ScMg$_2$Au$_3$ intermetallic (space group P-3m1) was studied in DFT (r2SCAN), where its bulk modulus equals 100 GPa.

Within r2SCAN+rVV10, Sc$_4$TeS$_2$ (space group R-3m) is found to have a bulk modulus of 79 GPa.

α″-Fe$_8$N was studied in DFT (r2SCAN), where its bulk modulus equals 191 GPa.

Within DFT (r2SCAN), YPt2Ge (space group Pnma) is found to have a bulk modulus of 147 GPa.

Sr$_2$Nb$_5$O$_9$ (strontium niobium oxide) (space group P4/mmm) was studied in r2SCAN+rVV10, where its bulk modulus equals 203 GPa.

Within r2SCAN+rVV10, AgMg$_2$GaTe$_4$ (silver magnesium gallium telluride) (space group Pmn2$_1$) is found to have a bulk modulus of 43 GPa.

RuAuBe$_2$ intermetallic (space group Fm-3m) was studied in r2SCAN+rVV10, where its bulk modulus equals 215 GPa.

Within DFT (r2SCAN), Al$_3$Si (aluminum silicide) (space group Pm-3m) is found to have a bulk modulus of 88 GPa.

Within DFT (r2SCAN), beta-TiAl$_2$O$_5$ (space group Cmcm) is found to have a bulk modulus of 203 GPa.

Within DFT (r2SCAN), Co$_5$Ni$_3$ intermetallic (space group Cmmm) is found to have a bulk modulus of 220 GPa.

NbW intermetallic (space group Cmmm) was studied in DFT (r2SCAN), where its bulk modulus equals 244 GPa.

Al$_6$NaSb$_7$Te$_8$Cl$_{24}$ (space group P1) was studied in r2SCAN+rVV10, where its bulk modulus equals 15 GPa.

Within r2SCAN+rVV10, Al$_2$SiTe (space group Pna2$_1$) is found to have a bulk modulus of 59 GPa.

Within r2SCAN+rVV10, Ga$_6$Cs$_2$Ge$_3$Te$_{14}$ (space group P-3m1) is found to have a bulk modulus of 24 GPa.

AgI$_4$ (silver iodide) (space group P1) was studied in r2SCAN+rVV10, where its bulk modulus equals 13 GPa.

Within r2SCAN+U, CrLiGe$_2$O$_6$ (space group C2/c) is found to have a bulk modulus of 117 GPa.

Na$_2$CrO$_4$ (sodium chromium oxide) (space group Cmcm) was studied in DFT (r2SCAN), where its bulk modulus equals 45 GPa.

Within DFT (r2SCAN), InGaO$_2$ (indium gallium oxide) (space group R-3m) is found to have a bulk modulus of 156 GPa.

CrTa2O6 (space group P42/mnm) was studied in DFT (r2SCAN), where its bulk modulus equals 226 GPa.

Within DFT (r2SCAN), TiPo (space group P6$_3$/mmc) is found to have a bulk modulus of 51 GPa.

Within DFT (r2SCAN), Ni$_5$Zn$_2$Sn intermetallic (space group I4/mmm) is found to have a bulk modulus of 178 GPa.

Pr$_2$Cu$_7$Al$_3$ intermetallic (space group P2/m) was studied in DFT (r2SCAN), where its bulk modulus equals 107 GPa.

Sc$_4$S$_3$ (scandium sulfide) (space group R-3m) was studied in DFT (r2SCAN), where its bulk modulus equals 92 GPa.

Within DFT (r2SCAN), Cu2InAlSe2S2 (space group C2) is found to have a bulk modulus of 73 GPa.